Computed values

Ag4In [Fdd2] by r2SCAN meta-GGA → imaginary part of the interband dielectric function at 3 eV 6.2, imaginary part of the interband dielectric function at 5 eV 3.0